Calculated properties

RPBE-D3//r2SCAN+rVV10 predicts that thiophene adsorbed on bare α-Al2O3(0001) (coverage 0.73 × 10¹⁴ cm⁻², molecular state) (remark: not checked against measurements) has an adsorption energy, defined as E(adsorbate/surface) − E(surface) − E(free adsorbate) of -0.96 eV.
rev-vdW-DF2//r2SCAN+rVV10 gives the reaction N-H* + Sn(NMe2)4 → N-Sn(NMe2)3* + HNMe2 (first ligand exchange) on beta-Si3N4 (0001) surface, 6.0 NH2/nm² + 6.0 NH/nm² (1.50 nm² surface cell) (remark: not checked against measurements; includes a rearrangement after desorption) an energy needed to release the adsorbed product into the gas phase of -0.41 eV.
rev-vdW-DF2 predicts that an adlayer of Cp on Mo(111) (1.55 nm² cell) has a work function at a coverage of 2.6 per nm² of 3.56 eV, a Bader net charge per adsorbed species (mean) at 2.6/nm² of -0.91 e, a work function at a coverage of 3.9 per nm² of 3.51 eV, a Bader net charge per adsorbed species (mean) at 3.9/nm² of -0.69 e, a work function at a coverage of 4.5 per nm² of 3.80 eV and a Bader net charge per adsorbed species (mean) at 4.5/nm² of -0.84 e.
RPBE on rev-vdW-DF2 geometries gives one Cr atom on free-standing monolayer 1H-NbS2 with two S vacancies, one in each face and as close as they can be (remark: the same calculation in r2SCAN+rVV10 missed its lab check; a lower state that displaces an atom of the sheet isn't counted) an E_b at the lowest-energy site, relative to the free atom (positive = bound) of 2.75 eV and an energy of the lowest-energy site referenced to the adatom on the pristine sheet of 0.52 eV.
harmonic transition-state theory on rev-vdW-DF2 predicts that the surface reaction CO2(a) → CO(a) + O(a) on Ru(0001) at a pre-existing CO coverage of 5.9 nm⁻² (surface cell area 1.02 nm²) (remark: this method missed its lab check on clean surfaces' barriers) has a log10(k_f/s⁻¹) at 200 °C of 10.7, a log10(k_f/s⁻¹) at 300 °C of 11.2, a log10(k_f/s⁻¹) at 400 °C of 11.5 and a common logarithm of the rate constant of the back reaction in s⁻¹ per site, at 300 °C and unit coverages of -0.6.
transition-state theory on optB88-vdW//r2SCAN+rVV10 (no better than guessing on published processes) predicts that the initial uptake of tricarbonyl(1,3-cyclohexadiene)ruthenium after the inhibitor acetylacetone (enol) (100 Pa; a full layer wherever it stays) on pristine Ru(0001) against a methylated amorphous SiO2 model of SiOCH bearing 2.8 Si-CH3 and 1.4 OH groups per nm² (at 10 Pa precursor) (remark: r2SCAN+rVV10 missed its lab check on sticking probabilities; first steps on ideal surfaces, not a film's selectivity; one patch of a glass that a learned potential made; the limits are for a further step that takes 1 s or no time; the slab may have a lower form; this approach missed its lab check on selectivity; uptake on Ru(0001) is rough) has a lower bound on the uptake rate on Ru(0001) relative to that on SiOCH at 150 °C, as log10 of -0.5, a lower bound on the uptake rate on Ru(0001) relative to that on SiOCH at 250 °C, as log10 of -0.3, a lower bound on the uptake rate on Ru(0001) relative to that on SiOCH at 350 °C, as log10 of -0.2, an upper limit of the log10 uptake-rate ratio Ru(0001)/SiOCH at 150 °C of 1.1, an upper limit of the log10 uptake-rate ratio Ru(0001)/SiOCH at 250 °C of 1.6 and an upper limit of the log10 uptake-rate ratio Ru(0001)/SiOCH at 350 °C of 1.2.
TASK predicts that tetragonal B2Mo3 (No. 127) (remark: not checked against measurements) has a ballistic conductance per unit area across the (001) plane of 0.791 ×10¹⁵ S/m², a ballistic conductance per unit area across the (100) plane of 0.907 ×10¹⁵ S/m², a ballistic conductance per unit area across the (110) plane of 0.877 ×10¹⁵ S/m², a ballistic conductance per unit area across the (101) plane of 0.791 ×10¹⁵ S/m², a ballistic conductance per unit area across the (111) plane of 0.803 ×10¹⁵ S/m² and an orientation-averaged ballistic conductance per unit area of 0.852 ×10¹⁵ S/m².
DFT-r2SCAN gives cation–anion codoped Pca2₁ ZrO2 (Sc on 6.25% of cation sites, F on 3.12% of anion sites) (σ = 0, single SQS configuration, Zr30Sc2O62F2) a mean static relative permittivity at constant strain of 24.9, an ε_11^S (static, a = long axis) of 21.3, an ε_b at fixed strain (static) of 26.6 and a clamped static relative permittivity along the polar axis c of 26.9.